{"compound": "Cs2N3Br", "space_group": "I4/mmm, no. 139", "method": "G0W0 from r2SCAN, before the exciton", "calculated band gap by G0W0, before the exciton [eV]": 6.82}
{"compound": "Ta4V5Cr3", "space_group": "P-6m2", "method": "r2SCAN meta-GGA", "density [g/cm³]": 10.85, "energy above competing phases [meV/atom]": 42, "cohesive energy [eV/atom]": 5.55, "states at Fermi level [per eV per atom]": 0.50}